According to r²SCAN+rVV10, a shorted KNbO₃ FeCAP (P4mm phase, (001) orientation) with NiO₂-terminated LaNiO₃(001) on both sides (17 cation planes thick, ending in KO, cubic perovskite LaNiO3 strained to fit the film, abrupt single-domain model, at the interface that the polarization points away from) (remark: not checked against measurements) has a distance between the film's outermost cation plane and the first electrode plane of 1.94 Å, a buckling of the first electrode layer of 0.28 Å, a total Bader charge in the interface-side half of the electrode slab of 0.28 e/nm², a mean QTAIM charge of the outermost O atoms in the film of -1.05 e and a height of the film's outermost O atom relative to its last cation plane of -0.03 Å. At the PBEsol level, Au at the coincidence interface of Cu(111) with β-Si3N4(0001) (one solute atom per 0.50 nm², matched at 9:1 surface cells, rotated by 0°, Si3N4 strained by -0.3% and -0.3%) (remark: the same calculation in r2SCAN missed its lab check; an idealized interface, with no sites tried inside the Si3N4; the conductor would break within itself first; the fracture surfaces are metastable; includes a transfer of charge that parted faces wouldn't have) shows a solute-induced change in the work of separation per solute atom in the Rice-Wang model, solute on the Si₃N₄ side after fracture (negative = embrittling) of 1.14 eV.